DFT results

| Compound | Case | Method | Remark | Incorporation energy (negative if favourable) [eV] |
|---|---|---|---|---|
| clean Si(001)-2×1, with its top layer of As | reaction N (adatom) + As (top layer) → N (top layer) + As (adatom) (incorporation of an adatom), 2.36 nm² cell | HSE06-D3(BJ)//r2SCAN+rVV10 | not checked against measurements | -1.05 |
| bare InAs(110) surface | reaction Te (adatom) + As (top layer) → Te (top layer) + As (adatom) (incorporation of an adatom), 1.57 nm² simulation cell | r2SCAN+rVV10 | not checked against measurements | 0.11 |
| clean antimony-terminated silicon (001) surface, 2×1 | reaction N (adatom) + Sb (top layer) → N (top layer) + Sb (adatom) (incorporation of an adatom), 2.36 nm² simulation cell | HSE06-D3(BJ)//r2SCAN+rVV10 | not checked against measurements; includes a rearrangement of the surface | -2.20 |
| bare GaAs(110) surface | reaction Sn (adatom) + Ga (top layer) → Sn (top layer) + Ga (adatom) (incorporation of an adatom), 1.35 nm² simulation cell | rev-vdW-DF2//r2SCAN+rVV10 | not checked against measurements | -0.14 |
| bare InAs(110) surface | reaction N (adatom) + As (top layer) → N (top layer) + As (adatom) (incorporation of an adatom), 1.57 nm² simulation cell | rev-vdW-DF2//r2SCAN+rVV10 | not checked against measurements; includes a rearrangement of the surface | -0.15 |